Computed values

Formula; Symmetry; System; Theory; Elastic Debye temperature [K]
CdN₂W; No. 194; in the ZnWN₂ lattice; r2SCAN; 558.1